Simulation summary

compound; space group; system; functional; remark; result
HfZrO4; Pc; S on O's site, on the O site with 2 Hf + 1 Zr neighbours at a mean 2.11 Å, net spin 1 μB at charge +3 and 0 μB at charge +2, in a metastable form at charge +3; HISS; "one charge is never the lowest (negative U); from an extrapolated curve; such barriers missed their lab check, and real ones can be far lower"; classical thermal barrier for electron capture from the 1D configuration-coordinate model, starting charge state +3 2.31 eV
monoclinic hafnium oxide; -; Sn–H complex (Sn(Hf)–H(i)), net spin 0 μB at charge +1 and 1 μB at charge 0; DD-r2SCAN; "one charge is never the lowest (negative U); from an extrapolated curve; such barriers missed their lab check, and real ones can be far lower"; classical thermal barrier for electron capture from the 1D configuration-coordinate model, starting charge state +1 0.05 eV
sinoite (disilicon dinitride oxide); -; Cu dopant on a Si site (Cu(Si)), net spin 3 μB at charge 0 and 2 μB at charge -1; DD-r2SCAN; "a real capture probably passes through an excited state; from an extrapolated curve; such barriers missed their lab check, and real ones can be far lower"; classical barrier for hole capture at charge state -1 (configuration-coordinate diagram) 0.42 eV
4H-SiC; P63mc; Sc on Si's site next to interstitial C, on the quasi-cubic site of Si, net spin 0 μB at charge -1 and 1 μB at charge -2; DD-r2SCAN; such barriers missed their lab check, and real ones can be far lower; "classical thermal barrier for electron capture from the 1D configuration-coordinate model, starting charge state -1 0.02 eV; activation barrier for capture of an electron at charge -1, Marcus model 0.02 eV"
magnesium oxide (MgO); Fm-3m; O interstitial (O(i)), net spin 1 μB at charge +1 and 0 μB at charge 0; DFT-HSE06; "from an extrapolated curve; such barriers missed their lab check, and real ones can be far lower"; "classical barrier for hole capture at charge state 0 (configuration-coordinate diagram) 0.08 eV; non-radiative hole-capture barrier by Marcus theory, starting from charge state 0 0.10 eV"
zinc blende ZnS; -; Ti dopant on a Zn site (Ti(Zn)), net spin 1 μB at charge +1 and 2 μB at charge 0; HISS; such barriers missed their lab check, and real ones can be far lower; "classical thermal barrier for electron capture from the 1D configuration-coordinate model, starting charge state +1 1.53 eV; activation barrier for capture of an electron at charge +1, Marcus model 1.33 eV; classical barrier for hole capture at charge state 0 (configuration-coordinate diagram) 1.32 eV; non-radiative hole-capture barrier by Marcus theory, starting from charge state 0 1.25 eV"
rutile germanium dioxide; P42/mnm; Pd dopant on a Ge site (Pd(Ge)), net spin 0 μB at charge 0 and 1 μB at charge -1; DFT-r2SCAN; such barriers missed their lab check, and real ones can be far lower; "classical thermal barrier for electron capture from the 1D configuration-coordinate model, starting charge state 0 0.12 eV; activation barrier for capture of an electron at charge 0, Marcus model 0.12 eV; classical barrier for hole capture at charge state -1 (configuration-coordinate diagram) 0.48 eV; non-radiative hole-capture barrier by Marcus theory, starting from charge state -1 0.41 eV"
rutile tin dioxide; P42/mnm; Sn vacancy defect (v(Sn)), net spin 0 μB at charge 0 and 1 μB at charge -1, in a metastable form at charge 0; DD-r2SCAN; "the same atoms are lower as another defect; a lower electronic state was found; one vibration describes it poorly; such barriers missed their lab check, and real ones can be far lower"; "classical thermal barrier for electron capture from the 1D configuration-coordinate model, starting charge state 0 0.48 eV; classical barrier for hole capture at charge state -1 (configuration-coordinate diagram) 0.01 eV"
alpha-alumina; -; N interstitial (N(i)), net spin 1 μB at charge 0 and 0 μB at charge -1, in a metastable form at charge -1; DD-r2SCAN; such barriers missed their lab check, and real ones can be far lower; "classical thermal barrier for electron capture from the 1D configuration-coordinate model, starting charge state 0 1.76 eV; activation barrier for capture of an electron at charge 0, Marcus model 1.66 eV; non-radiative hole-capture barrier by Marcus theory, starting from charge state -1 1.55 eV"
α-gallium nitride; -; Fe–vacancy complex (Fe(Ga)–v(Ga)), net spin 6 μB at charge -2 and 5 μB at charge -3, in a metastable form at charge -3; HISS; "the spin is unsure; such barriers missed their lab check, and real ones can be far lower"; "classical thermal barrier for electron capture from the 1D configuration-coordinate model, starting charge state -2 0.15 eV; activation barrier for capture of an electron at charge -2, Marcus model 0.17 eV; non-radiative hole-capture barrier by Marcus theory, starting from charge state -3 1.28 eV"
beta-Si3N4; P63/m; B on Si's site next to C on N's site, on the N site with 3 Si neighbours at a mean 1.74 Å, net spin 1 μB at charge -1 and 0 μB at charge -2, in a metastable form at charge -1; DD-r2SCAN; "the pair isn't bound at some charges; such barriers missed their lab check, and real ones can be far lower"; "classical thermal barrier for electron capture from the 1D configuration-coordinate model, starting charge state -1 1.96 eV; activation barrier for capture of an electron at charge -1, Marcus model 1.72 eV"
cubic indium oxide; -; Cd dopant on an In site (Cd(In)), on the In site with 6 O neighbours at a mean 2.19 Å, net spin 1 μB at charge 0 and 0 μB at charge -1; DFT-HSE06; such barriers missed their lab check, and real ones can be far lower; "classical thermal barrier for electron capture from the 1D configuration-coordinate model, starting charge state 0 0.39 eV; activation barrier for capture of an electron at charge 0, Marcus model 0.55 eV"
diamond cubic silicon; -; N–Ni complex (N(Si)–Ni(i)), net spin 0 μB at charge +1 and 1 μB at charge 0, in a metastable form at charge 0; HISS; "a lower electronic state was found; such barriers missed their lab check, and real ones can be far lower"; "classical barrier for hole capture at charge state 0 (configuration-coordinate diagram) 0.00 eV; non-radiative hole-capture barrier by Marcus theory, starting from charge state 0 0.01 eV"
monoclinic zirconia; P21/c; Mg dopant on a Zr site (Mg(Zr)), net spin 0 μB at charge 0 and 1 μB at charge -1; DFT-HSE06; "one charge is never the lowest (negative U); one vibration describes it poorly; from an extrapolated curve; such barriers missed their lab check, and real ones can be far lower"; "classical thermal barrier for electron capture from the 1D configuration-coordinate model, starting charge state 0 0.03 eV; activation barrier for capture of an electron at charge 0, Marcus model 0.00 eV"
diamond-cubic Ge; Fd-3m; C on Ge's site next to P on Ge's site, net spin 1 μB at charge 0 and 0 μB at charge -1; DFT-HSE06; "the pair isn't bound at some charges; from an extrapolated curve; such barriers missed their lab check, and real ones can be far lower"; classical thermal barrier for electron capture from the 1D configuration-coordinate model, starting charge state 0 0.01 eV
beta-Ga2O3; C2/m; interstitial O, net spin 1 μB at charge +1 and 0 μB at charge 0; DD-r2SCAN; "the host also self-traps holes; from an extrapolated curve; such barriers missed their lab check, and real ones can be far lower"; classical barrier for hole capture at charge state 0 (configuration-coordinate diagram) 0.05 eV
alpha-quartz silica; -; Zr–O complex (Zr(Si)–O(i)), net spin 2 μB at charge +2 and 1 μB at charge +1; DFT-r2SCAN; "it has rearranged away from the named sites; one vibration describes it poorly; from an extrapolated curve; such barriers missed their lab check, and real ones can be far lower"; "classical barrier for hole capture at charge state +1 (configuration-coordinate diagram) 0.66 eV; non-radiative hole-capture barrier by Marcus theory, starting from charge state +1 0.37 eV"
zinc blende ZnSe; -; Sn dopant on a Zn site (Sn(Zn)), net spin 1 μB at charge +1 and 0 μB at charge 0; DFT-HSE06; such barriers missed their lab check, and real ones can be far lower; "classical thermal barrier for electron capture from the 1D configuration-coordinate model, starting charge state +1 0.16 eV; activation barrier for capture of an electron at charge +1, Marcus model 0.16 eV; classical barrier for hole capture at charge state 0 (configuration-coordinate diagram) 0.97 eV; non-radiative hole-capture barrier by Marcus theory, starting from charge state 0 0.70 eV"
wurtzite zinc oxide; -; P dopant on an O site (P(O)), net spin 1 μB at charge +4 and 0 μB at charge +3; DFT-HSE06; "it has rearranged away from the named sites; one charge is never the lowest (negative U); the same atoms are lower as another defect; an unsure charge correction; one vibration describes it poorly; from an extrapolated curve; such barriers missed their lab check, and real ones can be far lower"; classical thermal barrier for electron capture from the 1D configuration-coordinate model, starting charge state +4 0.26 eV
diamond (carbon); -; substitutional Ti (Ti(C)), net spin 0 μB at charge 0 and 1 μB at charge -1; DD-r2SCAN; "from an extrapolated curve; such barriers missed their lab check, and real ones can be far lower"; classical thermal barrier for electron capture from the 1D configuration-coordinate model, starting charge state 0 0.66 eV
rutile titanium dioxide; P42/mnm; Fe dopant on a Ti site (Fe(Ti)), net spin 5 μB at charge -1 and 4 μB at charge -2; HISS; "depends on the cell's size; the host also self-traps holes; such barriers missed their lab check, and real ones can be far lower"; "classical barrier for hole capture at charge state -2 (configuration-coordinate diagram) 0.99 eV; non-radiative hole-capture barrier by Marcus theory, starting from charge state -2 1.01 eV"